First-principles data

Task: estimate the MACE-MPA-0 (machine-learned potential) result for Mg$_2$ZnO$_3$ in I4/mmm, No. 139 (under biaxial strain of +1% in the (100) plane, other dimensions fixed).
Answer: energy relative to the unstrained cell 2.308 meV/atom and mean in-plane stress, positive in tension 3.672 GPa

Q: What does PET-MAD-S 1.6 (machine-learned potential) give for CuTi$_4$Al$_5$ in P4/mmm, No. 123?
A: The volume is 15.4 Å³ per atom.

Task: estimate the MACE-MPA-0 (machine-learned potential) result for Ta8NbV5 in Pm (-3% uniaxial strain along [100], other dimensions held).
Answer: energy relative to the unstrained cell 11.54 meV/atom and uniaxial stress, positive in tension -7.801 GPa

Q: What does DFT-PBEsol give for Zn$_2$CdSe$_3$ in Cmc2$_1$, No. 36 (fixed Zn$_2$CdS$_3$ cell)?
A: The hole mass (harmonic mean over directions) is 0.275 m_e.

Task: estimate the DFT-PBEsol result for Co5Al4Ge in P4/mmm (spins ferromagnetic).
Answer: magnetic moment 0.12 μB per atom

Q: What does DFT-PBEsol give for ordered Cd$_2$Mg$_{0.5}$Hg$_{0.5}$BeTe$_4$ in Imm2, No. 44 (sheared by +3.6% between the [001] and [010] axes)?
A: The electron effective mass is 0.09 electron masses.

Q: What does DFT-HSE06 give for ordered Cd$_{0.2}$Zn$_{0.8}$O in I4/mmm, No. 139 ((001) in-plane biaxial strain of -2%)?
A: The theoretical band gap is 1.17 eV.

Q: What does DFT-r2SCAN give for YSc$_2$GaC in P4/mmm, No. 123 (fixed YSc$_2$AlC cell)?
A: The density of states within about 0.2 eV of the Fermi level is 0.152 states/eV per atom, the shear modulus (Hill average) is 79.18 GPa, the Young's modulus (Hill average) is 183.7 GPa, the elastic constant C11 is 204.6 GPa, the elastic constant C12 is 42.81 GPa and the elastic constant C13 is 26.14 GPa.

Q: What does DFT-r2SCAN give for Ta$_2$Nb$_2$SiC$_2$ in R3m, No. 160?
A: The formation energy is -0.49 eV per atom.

Task: estimate the HSEsol result for Ba$_2$ScBiO$_6$ in R$\bar{3}$, No. 148.
Answer: theoretical band gap 3.57 eV

Q: What does DFT-r2SCAN give for MgSc2GeN4 in I-42m (-0.5% uniaxial strain along [100])?
A: The energy relative to the unstrained cell is 0.106 meV/atom and the uniaxial stress, positive in tension is -0.426 GPa.

Q: What does DFT-r2SCAN give for IrCr$_2$SbO$_8$ in Cmmm, No. 65 (fixed IrCr$_2$BiO$_8$ cell) (remark: doubtful)?
A: The magnetic moment is 0.33 μB per atom.

Q: What does PET-OMAD-S (machine-learned potential) give for Ga6AsSb5 in R3?
A: The shear modulus (Hill average) is 28.29 GPa, the Young's modulus (Hill average) is 71.41 GPa, the elastic constant C11 is 90.68 GPa, the elastic constant C12 is 35.67 GPa, the elastic constant C13 is 22.39 GPa and the elastic constant C33 is 107.8 GPa.

Q: What does N12 give for Ti$_3$Se$_5$Te in R3, No. 146 (remark: doubtful: it includes the strain energy of another functional's geometry)?
A: The formation energy is -0.98 eV per atom.

Task: estimate the HISS result for Hf2Zn3Si in Fmmm.
Answer: volume 16.2 Å³ per atom

Q: What does DFT-HSE06 give for Nb2Co3Zn2 in R-3m (spins ferromagnetic) (remark: doubtful: it includes the strain energy of another functional's geometry)?
A: The formation energy is 0.02 eV per atom.